First-principles data

| formula | symmetry | system | method | remark | energy relative to the R-3m order [meV/atom] |
|---|---|---|---|---|---|
| ordered Sn$_{0.5}$Ge$_{0.5}$Se | Imma | - | OFR2 | - | 13.26 |
| strontium scandium sulfide (SrScS$_2$) | Imma | atomic ordering with P$\bar{1}$ symmetry | AM05 | doubtful: it includes the strain energy of another functional's geometry | 75.95 |
| ordered Hf$_{0.75}$Zr$_{0.25}$S$_2$ | C2/m | - | vdW-DF-cx | doubtful: it includes the strain energy of another functional's geometry | -0.076 |
| Ti-Ag compound TiAg | Fd$\bar{3}$m | - | HSE12s | doubtful: it includes the strain energy of another functional's geometry | -135.6 |
| ordered NaBr$_{0.5}$I$_{0.5}$ | P4/mmm | P2/m atomic arrangement with 67% mixed pairs | WC | doubtful: it includes the strain energy of another functional's geometry | 12.90 |
| ordered Zr$_{0.25}$Ti$_{0.75}$S$_2$ | C2/m | - | r2SCAN+D3(BJ) | - | -0.215 |
| lead tin cadmium telluride (Pb$_2$SnCdTe$_4$) | R3m | R3m atomic arrangement with 30% mixed pairs | LDA | doubtful: it includes the strain energy of another functional's geometry | 2.363 |
| lithium ytterbium telluride (LiYbTe$_2$) | Imma | - | HSE06 | - | 55.22 |
| Sb$_2$AsTe | C2/m | P2/m atomic arrangement with 50% mixed pairs | RPA@r2SCAN | doubtful: it includes the strain energy of another functional's geometry | 1.424 |
| Th-Bi compound ThBi | Imma | - | HSE06 | doubtful: it includes the strain energy of another functional's geometry | -70.00 |
| Ba2PdS | Imma | - | HSE06 | - | -4.877 |